Calculated properties

We ran transition-state theory on ωB97M-V//r²SCAN+rVV10 on the reaction Hf(NMe2)4 → HfC8H24N4(H)* (in which the surface's O-H bond parts, with what it took from the surface in brackets; Hf(NMe2)4 = tetrakis(dimethylamido)hafnium) at a full inhibitor layer of benzotriazole (bound by benzotriazole + OH* → C6H4N3* + H2O; 4.2 per nm²) on amorphous HfO2 with 6.7 OH per 100 Å² of surface (surface cell area 1.19 nm², p = 10 Pa) (remark: not checked against measurements; a product has no bond to the surface, and might desorb; includes a rearrangement of the surface; one patch of a glass that a learned potential made; other bonds change too; the inhibitors move aside, over an unknown barrier; with estimated vibrations) and found that its log10 of the reverse rate constant in s⁻¹ (250 °C) is -6.4. When the reaction O-H* + HfCl4 → O-HfCl3* + HCl at a full inhibitor layer of (dimethylamino)dimethyl(octyl)silane (bound by SiMe2(nOct)(NMe2) + H* → SiC10H23* + C2H7N; 2.8 per nm²) on amorphous SiO2 with 4.1 OH per 100 Å² of surface (surface cell area 1.45 nm², p = 10 Pa) is calculated with transition-state theory on HSE06-D3(BJ)//r²SCAN+rVV10 (remark: not checked against measurements; one patch of a glass that a learned potential made; the slab has a lower form; with estimated vibrations), the Arrhenius activation energy of the reaction from the adsorbed state (250 °C) is 2.25 eV, the log10 of the rate constant of the reaction from the adsorbed state in s⁻¹ (250 °C) is -10.1, the log10 of the reverse rate constant in s⁻¹ (250 °C) is 11.9 and the log10 of the reaction probability per collision (250 °C) is -20.1. When the reaction Ru(tmm)(CO)3 → Ru(tmm)(CO)2* + CO* (Ru(tmm)(CO)3 = tricarbonyl(trimethylenemethane)ruthenium) at a full inhibitor layer of butylsilane (bound by SiH3(nBu) → SiC4H10* + H2; 6.3 per nm²) on bare Ru(0001) (1.57 nm² cell, gas at 10 Pa) is calculated with transition-state theory on optB88-vdW//r²SCAN+rVV10 (remark: not checked against measurements; from a constrained structure, not a true saddle; other bonds change too; the inhibitors move aside, over an unknown barrier; the reference layer relaxed to a lower form; with estimated vibrations), the Arrhenius activation energy of the reaction from the adsorbed state (250 °C) is 7.63 eV, the log10 of the rate constant of the reaction from the adsorbed state in s⁻¹ (250 °C) is -61.1 and the log10 of the reaction probability per collision (250 °C) is -75.0. We ran r²SCAN+rVV10 on the reaction MoCl5 → MoCl4* + Cl* at a full inhibitor layer of (dimethylamino)dimethyl(3,3,3-trifluoropropyl)silane (bound by SiMe2(C2H4CF3)(NMe2) → SiC6H13NF3* + CH3*; 1.3 per nm²), less one molecule per cell, on clean W(110) surface (surface cell area 1.48 nm²) (remark: not checked against measurements; a higher saddle may lie on the way; an unconfirmed saddle) and found that its transition-state energy (relative to the separated reactants) is -6.24 eV, its activation barrier (from the adsorbed state) is 0.18 eV and its shift of the transition-state energy by the inhibitor (inhibited less uninhibited surface, each at its best site) is 0.52 eV.